formula, symmetry, method, result
F5Mn2Tl, "Cmmm, No. 65", a learned potential, "height above the crystal of the lowest other structure that a search finds, as a learned potential alone relaxes both -7 meV per atom"
I8In2Pd, "C2/m, No. 12", optB86b-vdW, formation energy -0.36 eV per atom
As4FeOs, "P21212, No. 18", DFT-HSE06, computed band gap 1.06 eV
MoP8, "C2/m, No. 12", DFT-r2SCAN, density 3.51 g/cm³; cohesive energy 3.81 eV/atom; states at Fermi level 0.10 per eV per atom
As5La3V, "P63/mcm, No. 193", DFT-r2SCAN, magnetic moment 0.15 μB per atom
Be2H6Mg, "Cm, No. 8", r2SCANh, magnetic moment 0.00 μB per atom
Ge2O6Si, "C2/m, No. 12", r2SCAN+rVV10, shear modulus 72 GPa; Young's modulus 172 GPa
Pt5Si2, "I4/mmm, No. 139", DFT-r2SCAN, density 15.47 g/cm³; cohesive energy 6.04 eV/atom; states at Fermi level 0.255 per eV per atom
Rb3S4Sb, "Cmc21, No. 36", DFT-PBE, density 3.04 g/cm³; energy above competing phases 10 meV/atom; cohesive energy 3.05 eV/atom
Cu3FeSe4Tl2, "Cmme, No. 67", DFT-r2SCAN, computed band gap 0.00 eV
ZrBr, P-3m1, r2SCAN+rVV10, density 5.76 g/cm³; energy above competing phases 87 meV/atom; cohesive energy 4.83 eV/atom; states at Fermi level 0.43 per eV per atom
B15Mo4Ti, "R3m, No. 160", DFT-PBE, formation energy -0.38 eV per atom